Simulation summary

| compound | symmetry | system | theory | E_vac − E_F [eV] | measured |
|---|---|---|---|---|---|
| monoclinic WTi3B4 | Pm | (100) facet, TiB termination above Ti | DFT-r2SCAN | 3.54 | - |
| Mn8N | I4/mmm | (101) surface, ending in half a plane of N over 3 Mn | DFT-r2SCAN | 4.17 | - |
| orthorhombic RuZr3O | Cmcm | (010) facet, Zr termination above 2 Zr | DFT-r2SCAN | 3.84 | - |
| orthorhombic Ga6Mn2Hf3 | Pmmn | (001) facet, Hf termination above 2 Ga and 2 Hf | DFT-r2SCAN | 4.22 | - |
| tetragonal PtSi | P4/nmm | (110) facet, PtSi termination above PtSi | DFT-r2SCAN | 4.90 | PtSi (Pnma): work function = 5.4 eV (300 K) |
| Sc8RhPd2 | C2/m | (001) surface, ending in half a plane of ScPd over Sc | DFT-r2SCAN | 3.16 | - |
| cubic Zn23Y6 | Fm-3m | (100) facet, 4 Zn termination above Y4Zn3 | DFT-r2SCAN | 4.25 | - |
| monoclinic Rh2Y5O12 | C2/m | (100) facet, 2 Y termination above 2 O | DFT-r2SCAN | 3.50 | - |
| Pt2NiGe | Fmmm | (010) surface, ending in Ni over 2 Pt | DFT-r2SCAN | 5.13 | - |
| Ca3ScAl8 | R3m | (01-12) surface, ending in 2 Ca over 2 Al | DFT-r2SCAN | 2.81 | - |
| ZrSi2 | Cmcm | (001) surface, ending in half a plane of ZrSi2 over ZrSi2 | DFT-r2SCAN | 4.48 | ZrSi2 (Cmcm): work function = 3.95 eV |
| C40 TaSi2 | - | (0001) facet, TaSi2 termination above TaSi2 | DFT-r2SCAN | 4.21 | TaSi2 (P6222): work function = 4.71 eV (298 K) |
| tetragonal Al2Zn2Ba | I4/mmm | (112) facet, Zn termination above BaAl2 | DFT-r2SCAN | 3.08 | - |
| hexagonal GaPdHf | P-62c | (0001) facet, a half layer of Pd termination above 3 Ga | DFT-r2SCAN | 4.55 | - |
| Fe5O7 | C2/m | (201) surface, ending in half a plane of O over FeO | DFT-r2SCAN | 5.55 | - |
| orthorhombic TlAuNa4 | Fmmm | (010) facet, a half layer of Na termination above 2 Au | DFT-r2SCAN | 2.62 | - |